HSE06 ΔSCF on r²SCAN+rVV10 geometries gives a P atom (bonded to 3 H, and to Hf of the surface) of intact adsorbed PH3 on (001)-oriented monoclinic HfO2 after surface hydroxylation (7.6 × 10¹⁴ OH/cm² in bridging sites) (surface concentration Γ = 0.95 nm⁻²) (remark: not checked against measurements) a P 2p3/2 chemical shift referenced to the phosphorus atom bonded to 3 H in the free PH3 molecule of -0.40 eV.

HSE06 ΔSCF on r²SCAN+rVV10 geometries gives a P atom (in ClOP; bonded to O and Cl, and to 2 O of the surface) of the adsorbed product of the step O-H* + O-POCl2* → (O)2POCl* + HCl (earlier: POCl3 binds at O-H and loses Cl as HCl) on a-SiO2 functionalized with OH at 4.1 groups/nm² (surface concentration Γ = 0.69 nm⁻²) (remark: not checked against measurements; one small patch, and a learned potential made the glass; the surface is metastable, as it has a lower form; the product may have lower forms) a ΔEb(P 2p3/2) relative to the P site with bonds to O and 3 Cl in an isolated POCl3 molecule of -0.28 eV.

PBEsol ΔSCF on r²SCAN+rVV10 geometries gives a P atom (bonded to 3 H, and to W of the surface) of intact adsorbed PH3 on clean W(110) (surface concentration Γ = 0.88 nm⁻²) (remark: not checked against measurements; at best metastable, as a reacted form is lower) a P 2p3/2 BE shift from P with 3 bonded H neighbors in PH3 vapor (WF of the adsorbate-free surface added) of -1.54 eV.